Simulation summary

Compound; Symmetry; experiment; Method; Result
ordered Rb0.5K0.5FeO2; I-4; -; r2SCAN meta-GGA; "density 3.84 g/cm³; energy above competing phases 4 meV/atom; cohesive energy 4.57 eV/atom"
Au1 Br1 Te2; Cmcm; -; r2SCAN+D4; "density 7.15 g/cm³; energy above competing phases 106 meV/atom"
Na1 O2; P21/c; Na1 O2 (cubic, Fm-3m): density 2.2 g/cm³ (298 K); DFT (PBE); "density 2.16 g/cm³; energy above competing phases 13 meV/atom; cohesive energy 3.22 eV/atom; states at Fermi level 0.64 per eV per atom"
AuF3; P6122; density 6.75 g/cm³ (293 K); r2SCAN+rVV10; "density 7.11 g/cm³; energy above competing phases -52 meV/atom; cohesive energy 2.77 eV/atom"
B4 Os2 Re5; R-3m; -; r2SCAN meta-GGA; "density 17.64 g/cm³; cohesive energy 7.40 eV/atom; states at Fermi level 0.409 per eV per atom"
Cr1 Li1 O2; R3m; -; r2SCAN+U; "density 4.29 g/cm³; energy above competing phases 24 meV/atom"
Bi1 I1 Mn1 S2; R3m; -; r2SCAN+rVV10; "density 5.77 g/cm³; energy above competing phases 91 meV/atom; cohesive energy 3.37 eV/atom"
Ca3Y2Mn4O11; P1; -; r2SCAN+U; "density 4.20 g/cm³; energy above competing phases 104 meV/atom"
KHgF3; Pnma; -; r2SCAN meta-GGA; "density 5.73 g/cm³; cohesive energy 2.96 eV/atom"
ordered RuGa0.5Al1.5; C2; -; r2SCAN meta-GGA; "density 7.09 g/cm³; energy above competing phases -5 meV/atom; cohesive energy 5.06 eV/atom"
Mn(HCO3)2; C2/c; -; r2SCAN+U+rVV10; density 3.01 g/cm³
Br1 Cr2 Cu1 Se3; R-3m; -; r2SCAN meta-GGA; "density 5.48 g/cm³; energy above competing phases 41 meV/atom; cohesive energy 3.55 eV/atom; states at Fermi level 0.03 per eV per atom"